At the r2SCAN level, Al migration by the interstitial mechanism in Ta5N6 [P63/mcm] (remark: not checked against measurements; the ideal crystal is unstable in this method; a lower path may be missing) shows a migration energy in the (001) plane of 3.58 eV, an upper-bound activation energy for migration in three dimensions of 9.40 eV and a solution energy at the highest saddle point, relative to bulk Al of 4.42 eV.

According to HSE06 on r²SCAN+rVV10 geometries, a T-phase (P42/nmc) Hf0.5Zr0.5O2 (001) film with 6 layers of metal ions and vacuum on both sides (indexed on a 3.6 × 3.6 × 5.2 Å cell, Hf and Zr in alternate planes, with 2 H2O taken up on each face per 26 Å² cell) (remark: not checked against measurements; it may have no barrier to the lower form; sensitive to the arrangement of H; only metastable; the k-mesh can miss a band edge) has an ionization energy averaged over both surfaces of 7.25 eV, an Eea averaged over the two sides of 1.37 eV and a calculated VBM–CBM gap (counting any surface states) of 5.9 eV.